{"compound": "rhombohedral S2O3F4", "space_group": "R3", "method": "r2SCAN+D4", "net magnetic moment μ [μB per atom]": 0.00}